MgZnBr4 (Cmmm) by PBEsol+D3(BJ) → directionally averaged hole effective mass (harmonic mean) 1.041 mₑ